Simulation summary

r²SCAN predicts that hexagonal Ba4SrAl6 (P-6m2) has a mean ε2 over 800–2500 nm (interband only, no Drude term) of 27.

r²SCAN gives orthorhombic Cu2Ag3Au2 (Cmmm) a bare plasma frequency ωpl of 7.18 eV, a root-mean-square Fermi velocity of 10.7 ×10⁵ m/s, a product of resistivity and mean free path of 10.7 ×10⁻¹⁶ Ω m², a smallest principal plasma frequency of 6.74 eV, a maximum plasma energy ħω_p of 7.50 eV and a ρ × λ (best axis) of 8.99 ×10⁻¹⁶ Ω m².

r²SCAN gives monoclinic Sr8Ag2Au (C2/m) a silver 4d occupation number per atom of 9.9, a mean energy of the filled silver 4d states measured from the Fermi level of -5.10 eV, a gold 5d occupation number per atom of 9.9 and a mean energy of the filled gold 5d states measured from the Fermi level of -5.08 eV.

r2SCAN+U gives orthorhombic RbV(HPO3)2 (Cmc21) a magnitude of CQ(V) of 8.88 MHz and a highest V NQR frequency of 1.74 MHz.

r2SCAN+U predicts that trigonal PbAcPuO6 (P-31c) has a volume per atom of 16.7 Å³ per atom.

r2SCAN+U gives rhombohedral CeMo3(BO3)4 (R32) an enthalpy of formation of -2.61 eV per atom.

r²SCAN gives monoclinic Tm4O4(BO3)Cl (P21/c) an effective mass of electrons of 4.40 m_e.

HSE gives monoclinic MgFe4(PO4)4 (Pm) a calculated VBM–CBM gap of 1.18 eV.